Calculated properties

When orthorhombic BiNbO₄ (Pmn2₁) is calculated with PBEsol, the harmonic mean of the directional hole effective masses is 1.482 m0.
When the (11-20) surface plane of 3R-LaCuO₂ (7.7-Å-thick slab) is calculated with r2SCAN, the E_vac − E_CBM is 1.35 eV.
We ran r2SCAN+SOC on a 2D sheet of monoclinic TiSnSe₄ (P2/m) (4-layer slab) and found that its calculated electronic band gap is 0.00 eV.
When a (10-10) film of Nb2C (about 8 Å thick, with Mo for the outermost Nb) is calculated with RPBE, the WF is 3.55 eV.
We ran r2SCAN on the neutral selenium vacancy (VSe) (next to 3 Hf, 3 Se and 1 Zr) in rhombohedral ordered Hf₀.₅Zr₀.₅Se₂ (R-3m) (supercell of 24 atoms) and found that its density of states N(E) averaged over approximately EF ± 0.4 eV is 0.366 states/eV per atom.
We ran HSE06 on the (110) surface plane of cubic LiH (Fm-3m) (14.1-Å-thick slab) and found that its calculated minimum direct energy gap is 4.016 eV.
When the (100) surface plane of tetragonal BaAg₂As₂ (I4/mmm) (9.0-Å-thick slab) is calculated with PBEsol, the surface energy γ is 0.76 J m⁻².
When monoclinic Sn₃S₂Se₄ (Cm) is calculated with LDA, the conduction-band effective mass is 0.28 m0.
When tetragonal ordered Al₀.₇₅In₀.₂₅ (I4/mmm) is calculated with PBE, the heat of formation is 0.15 eV atom⁻¹.
When a 2D sheet of monoclinic ordered W₀.₅Mo₀.₅S₂ (Cm) (2-layer slab) is calculated with PBE+D3(BJ) (remark: doubtful), the valence band maximum below the vacuum level is 5.35 eV.
We ran optB88-vdW on orthorhombic ordered Zr₀.₅Ti₀.₅Si₂ (F222) and found that its density of states N(E) averaged over approximately EF ± 0.4 eV is 0.362 states/eV per atom.
When the (100) surface of Pt5PdSi3 (C2) (12.3 Å film) is calculated with PBE, the avg. NN distance rNN is 2.440 Å, the height difference between the highest and lowest nuclei in the film is 10.21 Å and the minimum atomic pair distance r_min is 2.395 Å.
We ran LDA on the (010) surface plane of orthorhombic Ta₂NbN₃ (Ima2) (13.4-Å-thick slab) and found that its WF is 4.77 eV.
We ran WC on the (010) surface plane of baddeleyite (ZrO₂) (10.4-Å-thick slab) (remark: doubtful: it includes the strain energy of another functional's geometry) and found that its surface energy γ is 2.63 J m⁻². When ZrO2 (monoclinic, P21/c) is measured, the mean surface energy is 3.4 J/m² (surface enthalpy, anhydrous surface, averaged over facets, calorimetry on nanoparticles).
When the neutral nitrogen vacancy (VN) (next to 2 Ge, 1 Si and 1 Sn) in rhombohedral ordered Ge₁.₅SnSi₀.₅N₄ (R-3m) (supercell size: 28 atoms, reference: pure elements) is calculated with PBEsol+D3(BJ) (remark: doubtful: it includes the strain energy of another functional's geometry), the defect formation enthalpy ΔHf is 2.15 eV.
We ran PET-OMAD-S (machine-learned potential) on the (11-20) surface plane of trigonal ordered CdS₀.₅Se₀.₅ (P3m1) (4.3-Å-thick slab) and found that its surface energy γ is 0.30 J m⁻².
When a neutral nitrogen-on-carbon antisite (NC) (site 1 of 2) in orthorhombic Nb₄C₃N (Fmm2) (supercell size: 24 atoms, reference: pure elements) is calculated with PBE, the defect formation enthalpy ΔHf is -2.08 eV.
We ran revPBE+D3(BJ) on rhombohedral Ga₂NAs (R3m) and found that its density of states N(E) averaged over approximately EF ± 0.4 eV is 0.143 states/eV per atom.
We ran rev-vdW-DF2 on a sheet of PtTe (R-3m) (1 layer) and found that its density of states N(E) averaged over approximately EF ± 0.2 eV is 0.581 states/eV per atom.
We ran LDA on the (11-20) surface plane of hexagonal HCdOCl (P6₃mc) (7.3-Å-thick slab) (remark: doubtful: it includes the strain energy of another functional's geometry) and found that its surface energy γ is 0.55 J m⁻².
We ran PBEsol on the neutral silicon vacancy (VSi) (next to 6 Co, 1 Pd and 6 Si) in rhombohedral Co₃PdSi₄ (R3) (supercell size: 32 atoms, reference: pure elements) and found that its defect formation enthalpy ΔHf is 1.35 eV.
When the (11-20) surface plane of rhombohedral Li₄NCl (R-3m) (7.2-Å-thick slab) is calculated with r2SCAN, the calculated minimum direct energy gap is 1.804 eV.
We ran PBE+D3(BJ) on the neutral selenium vacancy (VSe) (next to 3 Hf) in trigonal Hf₃SnSe₈ (P-3m1) (supercell of 36 atoms) and found that its mean outward NN displacement Δr around the defect is 0.391 Å and its displacement d_max of the most displaced host atom is 0.393 Å.
When MnP-type NiSi (Pnma) is calculated with PBEsol, the density of states N(E) averaged over approximately EF ± 0.4 eV is 0.286 states/eV per atom.
We ran PBEsol on hexagonal ordered In₀.₅Ga₀.₅Sn₂P (P-6m2) and found that its a is 3.826 Å, its length of lattice vector c is 14.76 Å, its calculated density is 6.403 g cm⁻³, its avg. NN distance rNN is 2.803 Å and its mean bond length at the Ga site for 6-fold coordination is 2.877 Å.
We ran PBEsol on silicon at the arsenic position (SiAs) in rhombohedral ordered GaP₀.₅As₀.₂₅Sb₀.₂₅ (R3m) (1-in-4 replacement) (remark: doubtful) and found that its energy of substitution is 0.77 eV.
When GaAl5PSb5 (Pm) is calculated with PET-OMat-S (machine-learned potential), the Voigt–Reuss–Hill shear modulus is 29.77 GPa, the Young's modulus E in the Hill approximation is 74.87 GPa and the maximum phonon frequency at Γ (simulation cell) is 383.1 1/cm.
When monoclinic Sc₂AlBP₄ (Cm) is calculated with PBE (remark: doubtful: it includes the strain energy of another functional's geometry), the heat of formation is -0.51 eV atom⁻¹.
We ran PBEsol on orthorhombic NbWTi₂O₈ (Cmmm) and found that its density of states N(E) averaged over approximately EF ± 0.4 eV is 0.496 states/eV per atom.
We ran rVV10 on a 2D sheet of rhombohedral SnBiSbS₄ (R3m) (2-layer slab) (remark: doubtful) and found that its valence band maximum below the vacuum level is 5.93 eV.
When rhombohedral TaSiC₂ (R3m) is calculated with optB88-vdW (remark: doubtful: it includes the strain energy of another functional's geometry), the heat of formation is -0.02 eV atom⁻¹.
We ran PBE on hexagonal TiReSi (P-62m) and found that its average volume per atom is 14.5 Å3/atom.